Calculations on zinc-blende CdS (110) (F-43m) (thickness t = 18.7 Å) with PET-MAD-S 1.6 (machine-learned potential) yield a surface energy per unit area of 0.46 J m-2.
With MACE-MPA-0 (machine-learned potential), we obtain for ordered InP0.5As0.5 (11-20) (R3m) (thickness t = 6.3 Å) a surface energy per unit area of 0.52 J m-2.
With MACE-MPA-0 (machine-learned potential), we obtain for the (001) surface of HfTiO4 (P2/c) (10.2 Å film) a surface energy per unit area of 1.06 J m-2.
With PW91, we obtain for Co2SbAsS2 (001) (P21) (thickness t = 11.5 Å) (remark: doubtful: it includes the strain energy of another functional's geometry) a surface energy per unit area of 0.86 J m-2.
Calculations on CoNi2Si6 (11-20) (P-3m1) (thickness t = 5.7 Å) with PET-OMat-S (machine-learned potential) yield a surface energy per unit area of 1.44 J m-2.
With vdW-DF-cx, we obtain for the (100) surface of Y2Pd2Pb (P4/mbm) (11.6 Å film) a surface energy per unit area of 1.50 J m-2.
Calculations on Ni6AuCu2Sn3 (10-10) (P-3m1) (thickness t = 7.3 Å) with r2SCAN+rVV10 (remark: doubtful: it includes the strain energy of another functional's geometry) yield a surface energy per unit area of 1.64 J m-2.
With PET-OMAD-S (machine-learned potential), we obtain for rock-salt ZnO (001) (thickness t = 6.5 Å) a surface energy per unit area of 0.70 J m-2.
With LDA, we obtain for the (100) surface of In3GaTe2Se2 (C2) (12.2 Å film) (remark: doubtful: it includes the strain energy of another functional's geometry) a surface energy per unit area of 0.23 J m-2.
With SevenNet-l3i5 (machine-learned potential), we obtain for TiSiC2 (11-20) (R3m) (thickness t = 6.3 Å) a surface energy per unit area of 1.71 J m-2.
Calculations on α-cristobalite SiO2 (001) (thickness t = 7.0 Å) with PBE (remark: doubtful: it includes the strain energy of another functional's geometry) yield a surface energy per unit area of 1.89 J m-2. Measurements on SiO2 (amorphous) find a mean surface energy of 0.259 J/m² (296 K, surface in air, HF solution calorimetry).
Calculations on the (010) surface of GaAl4As5 (Imm2) (10.1 Å film) with PBEsol yield a surface energy per unit area of 0.81 J m-2.